Simulation summary

When Ba₂Cu₂In [Cmmm] is calculated with DFT (r2SCAN), the interband contribution to ε_2 at 0.5 eV is 55, the interband contribution to ε_2 at 0.75 eV is 40, the interband contribution to ε_2 at 1 eV is 24, the interband contribution to ε_2 at 1.25 eV is 16, the interband contribution to ε_2 at 1.5 eV is 16 and the interband contribution to ε_2 at 2 eV is 11.

When Rb₂RhO₄ [C2/m] is calculated with DFT (r2SCAN), the average spin moment per Rh atom including induced moments is 1 μ_B.

When K2CoF6 [Fm-3m] is calculated with r2SCAN+U, the elastic constant C11 is 37.8 GPa, the elastic constant C12 is 18.3 GPa and the elastic constant C44 is 13.4 GPa.

We ran r2SCAN+rVV10 on C₆H₅NO₇PbS [P1̄] and found that its conduction-band effective mass 21° off the bc-plane normal is 6.2 m₀, its electron effective mass along an axis tilted 22 degrees from [111] is 8.8 m₀ and its electron effective mass along an axis tilted 6 degrees from [111̄] is 19 m₀.